Computed values

| crystal | case | functional | remark | energy of the substitutional Al above the most stable state of Al there [eV] | energy of the pair of substitutional Al and a vacancy on Rh sites above the most stable state of Al there [eV] |
|---|---|---|---|---|---|
| lateral Al diffusion within the coincidence-lattice interface of Rh(111) on N-terminated TiN(111) | domain-matched at 16:13 surface unit cells, 13.9° twist, TiN carrying strains of -0.4% and -0.4% | r2SCAN | this method missed its lab check; an idealized interface | 0.00 | 0.42 |